First-principles data

rVV10 run on ScI3 in R-3, #148, free-standing 2D crystal, 1 layer finished: electron affinity χ = 4.3 eV
r²SCAN+D4 run on PH4I in P4/nmm, #129, free-standing 2D crystal, 1 layer finished: electron affinity χ = 2.1 eV
WC run on ZnPt5Sc2 in Pbam, #55, (100) slab, 13.9 Å film finished: work function φ = 3.8 eV
PBEsol run on Rh3Cr in P63/mmc, #194, Ni_{Cr}, 25% Ni finished: DOS near EF (about ±0.4 eV) = 1.213 states/eV per atom, near-EF spin polarization = 13.74 %, net μ_spin per cell = 1.71 μ_B, maximum spin magnetic moment on a single atom = 1.090 μ_B
PET-OMAD-S (machine-learned potential) run on AlYMg in P63/mmc, #194, (10-10) slab, 8.7 Å film finished: γ_surf = 1.3 J m-2
PBEsol run on Pd6HfSc in P63/mmc, #194 finished: DOS near EF (about ±0.4 eV) = 0.530 states/eV per atom
r2SCAN run on SrTe in P63/mmc, #194, (10-10) slab, 8.0 Å film finished: γ_surf = 0.5 J m-2
r2SCAN run on W4NbCN4 in P3m1, #156, B_{N} (site 2 of 4), 1 in 16 finished: length of lattice vector a = 2.902 Å, lattice constant c = 14.30 Å, average distance from the dopant site to its 6 nearest neighbors = 2.201 Å, volumetric strain based on volume per atom = 0.408 %
r2SCAN run on GaAgO2 in Pna21, #33, (010) slab, 3.5 Å film finished: electron affinity χ = 4.7 eV
mBEEF run on W2SrBaO8 in I-4, #82 (remark: doubtful) finished: mh* (harmonic average over directions) = 3.174 mₑ
r²SCAN+D3(BJ) run on Al3Ru4W in I4/mmm, #139 finished: DOS near EF (about ±0.4 eV) = 0.335 states/eV per atom
r2SCAN run on Tl2CaBr4 in P-1, #2, neutral V_{Br} (2-fold site), 35-atom cell, from the pure elements (remark: doubtful: it includes the strain energy of another functional's geometry) finished: defect formation enthalpy ΔHf = 4.0 eV
LDA run on 1T-PdSe2, neutral V_{Pd}, 27-atom cell finished: DOS near EF (about ±0.4 eV) = 0.470 states/eV per atom
vdW-DF-C09 run on CaCuW2O8 in P-1, neutral Cu-on-W antisite, 36-atom cell finished: net μ_spin per cell = 2 μ_B, maximum spin magnetic moment on a single atom = 0.797 μ_B
PET-MAD-S 1.6+D3(BJ) (machine-learned potential) run on Sn3Hf2S9Se in Cm, #8 finished: bulk modulus K = 36 GPa
PET-MAD-S 1.6 (machine-learned potential) run on ZrNbPd12Sb2 in I4/mmm finished: bulk modulus K = 142 GPa
HSE06 run on In2PtSc in I4/mmm, #139, (100) slab, 11.2 Å film finished: work function φ = 4.0 eV
r²SCAN+SOC run on BiLa3S2 in P-3m1, #164 finished: DOS near EF (about ±0.2 eV) = 0.477 states/eV per atom
PBEsol run on InAl4GaP3Sb3 in Pm, #6 finished: conduction-band effective mass = 0.35 mₑ
PBEsol run on Sn2Au3Sb in C2/c, #15, (010) slab, 8.5 Å film finished: work function φ = 4.5 eV
HSE06 run on BiLa4As2Te in P2/m, #10 finished: DOS near EF (about ±0.4 eV) = 0.275 states/eV per atom
MACE-MPA-0 (machine-learned potential) run on fluorite-type PtSn2 in Fm-3m, Ti substituting for Sn, 1 in 16 finished: substitutional energy = -0.8 eV
PBEsol run on AuAgS2 in P21/c, #14, Se_{S} (3-fold site), 3.12% Se finished: calculated HOMO-LUMO gap = 0.000 eV
LDA run on RhIrGe4 in I41/amd, #141, (110) slab, 4.2 Å film (remark: doubtful: it includes the strain energy of another functional's geometry) finished: γ_surf = 1.3 J m-2
PBEsol run on Cr4Nb5Ta7 in P-43m, #215 finished: DOS near EF (about ±0.4 eV) = 1.205 states/eV per atom, energy of mixing ΔE_mix (reference states: Nb3Cr and Ta3Cr, both in space group Fm-3m) = -19.42 meV/atom
PBEsol run on CdHgOSe in Pca21, (100) surface, 10.0 Å film finished: electron affinity χ = 5.0 eV
GW (G0W0@r²SCAN) run on Ga2Al2InSb5 in Imm2, #44 finished: threshold energy for strong absorption (10 per micrometer) = 2.226 eV, reflectance (589 nm) = 37.24 %, refractive index at 589 nm = 4.098, optical extinction coefficient at a wavelength of 589 nm = 0.359, refractive index at 193 nm = 0.992, optical extinction coefficient at a wavelength of 193 nm = 2.569
HSE06 run on Pt9Pd3Sc2Mg2 in I4/mmm, #139 finished: heat of formation = -0.9 eV/atom
PBEsol run on La4As2SbBi in P2/m, #10, neutral V_{La} (next to 3 As, 1 Bi and 2 Sb), 32-atom cell, from the pure elements finished: defect formation enthalpy ΔHf = 5.0 eV
HSE06 run on RbCsTeSe in P3m1, #156, neutral Se_{Te}, 36-atom cell, from the pure elements (remark: doubtful: it includes the strain energy of another functional's geometry) finished: defect formation enthalpy ΔHf = -0.2 eV
r²SCAN+rVV10 run on Ru3MoTi4 in P4/mmm, #123, neutral V_{Mo}, 32-atom cell finished: DOS near EF (about ±0.4 eV) = 0.510 states/eV per atom
r²SCAN+SOC run on Rh2CuSi in Fm-3m, Ru substituting for Rh, 1 in 16 finished: DOS near EF (about ±0.4 eV) = 0.501 states/eV per atom